## NbWO4 [Cmmm], -0.8% biaxial strain in the (001) plane
AM05 results
E$_{strain}$: 2.385 meV per atom
mean in-plane normal stress in the tension-positive convention: -4.344 GPa

## tetragonal BaO2 [I4/mmm], +0.8% biaxial strain in the (100) plane
PBE results
E$_{strain}$: 0.849 meV per atom
mean in-plane normal stress in the tension-positive convention: 0.954 GPa

## Bi2RuFeO6 [R3], +3% biaxial strain in the (0001) plane
PBE results
remark: doubtful: it includes the strain energy of another functional's geometry
E$_{strain}$: 6.968 meV per atom

## GaAlO$_{3}$ [Cm, No. 8], uniaxially strained by +1% along [001]
PET-MAD-S 1.6 (machine-learned potential) results
E$_{strain}$: 0.823 meV per atom
applied uniaxial stress (σ > 0 for tension): 2.727 GPa

## In$_{6}$P$_{4}$SbAs [C2, No. 5], shear strain of +3.6% between the [100] and [010] directions
GFN1-xTB (tight binding) results
E$_{strain}$: 2.599 meV per atom
shearing stress: 0.855 GPa

## ordered In$_{0.125}$Ga$_{0.75}$Al$_{0.125}$N [P$\bar{4}$2m, No. 111], biaxially strained by +2.4% in the (001) plane, cell otherwise fixed
GFN1-xTB (tight binding) results
E$_{strain}$: 9.695 meV per atom
mean in-plane normal stress in the tension-positive convention: 4.613 GPa

## GeSi$_{2}$O$_{6}$ [C2, No. 5], biaxially strained by +3% in the (001) plane, cell otherwise fixed
rigid-ion Morse (force field) results
E$_{strain}$: 5.467 meV per atom
mean in-plane normal stress in the tension-positive convention: 1.997 GPa

## WS$_{2}$, 2D slab, in-plane ε$_{xx}$ = ε$_{yy}$ = +2%
MACE-MPA-0 (machine-learned potential) results
E$_{strain}$: 10.12 meV per atom
average in-plane stress (tensile positive): 2.507 N/m

## ordered Sc$_{0.4}$In$_{0.2}$Al$_{0.4}$N [R$\bar{3}$m, No. 166], -1.2% (11$\bar{2}$0) biaxial strain
PET-MAD-S 1.6 (machine-learned potential) results
E$_{strain}$: 4.675 meV per atom
mean in-plane normal stress in the tension-positive convention: -6.215 GPa

## Ga$_{4}$SnO$_{8}$ [C2/m, No. 12], +4.5% (100) biaxial strain
GFN1-xTB (tight binding) results
E$_{strain}$: 31.97 meV per atom
mean in-plane normal stress in the tension-positive convention: 9.355 GPa

## ordered PbHf$_{0.5}$Zr$_{0.5}$O$_{3}$ [R3m, No. 160], biaxially strained by +2.4% in the (11$\bar{2}$0) plane, cell otherwise fixed
SevenNet-l3i5+D3(BJ) (machine-learned potential) results
E$_{strain}$: 14.01 meV per atom
mean in-plane normal stress in the tension-positive convention: 5.924 GPa

## HfPtS$_{2}$Te$_{2}$, 2D slab, uniaxially strained in-plane by +2%, normal to a shortest lattice vector
PET-MAD-S 1.6 (machine-learned potential) results
E$_{strain}$: 1.890 meV per atom
uniaxial stress (tension positive): 0.781 N/m